tetragonal Cd4SSe2Te [P-42m] by SevenNet-l3i5 (machine-learned potential) -> bulk modulus 44 GPa
monoclinic CdMgSe10Zn8 [Pm] by PET-OMAD-S (machine-learned potential) -> bulk modulus 59 GPa
triclinic Bi4Ge2PbSnTe10 [P1] by PET-OMAD-S (machine-learned potential) -> bulk modulus 30 GPa
Si5Ge3 [P-43m] by Tersoff (force field) -> bulk modulus 89 GPa